DFT results

[DFT-r2SCAN] intermetallic CaScGa [P4/nmm], point defect N_{i}^0, 24 atoms per supercell: largest shift of a host atom = 0.628 Å
[DFT-PBEsol] La2AgSi (lanthanum silver silicide), (010)-cut slab, around 9 Å in thickness, indices relative to the ordered structure's axes, outermost Ag exchanged for Cu: mean distance to the nearest neighbour = 2.778 Å, height between the outermost atoms = 6.533 Å, distance from a replaced site to the nearest atom of the rest of the film = 2.463 Å
[DFT-r2SCAN] HfZr2SiC4 [P3m1], (11-20) surface, 3.4 Å film: surface energy = 1.3 J/m2
[DFT (LDA)] intermetallic TaPd2Zn [P4/mmm], (1 1 0) facet, film thickness 8.0 Å (remark: doubtful: it includes the strain energy of another functional's geometry): surface energy = 2.3 J/m2
[DFT-r2SCAN] ordered Cd0.25Zn0.75Se0.5Te0.5 [Amm2], point defect Al_{Zn} (site 1 of 2), 16.7% Al substitution: calculated widest gap near the Fermi level = 0.862 eV, calculated gap between filled and empty levels = 0.000 eV
[PET-MAD-S 1.6+D3(BJ) (machine-learned potential)] Rb3AuBr2 (rubidium gold bromide) [I4/mmm], point defect Na_{Rb} (next to 4 Au and 2 Br), 1 out of 15: substitution energy = 0.6 eV
[AM05] Li1 Na2 P1 Se4 [I-4], (1 0 0) facet, film thickness 14.2 Å (remark: doubtful: it includes the strain energy of another functional's geometry): surface energy = 0.2 J/m2
[DFT-HSE06] TiZrCoSi2 (titanium zirconium cobalt silicide) [F222]: volume = 16 Å³/atom
[MACE-MPA-0 (machine-learned potential)] intermetallic Au2Ag3 [I4/mmm], point defect In_{Ag} (next to 8 Ag and 4 Au), 1 out of 15: substitution energy = -0.3 eV
[SevenNet-l3i5 (machine-learned potential)] V3Ru4Ni [I4/mmm]: volume = 13 Å³/atom
[DFT-r2SCAN] Sr2CuO3 (distrontium cuprate) [Immm], point defect H_{O} (next to 1 Cu), 1 out of 15: density of states within about 0.4 eV of the Fermi level = 0.172 states/eV per atom
[SevenNet-l3i5 (machine-learned potential)] intermetallic BaMgAg [P4/nmm]: lowest optical phonon at the zone centre (negative if imaginary) = 49.28 cm⁻¹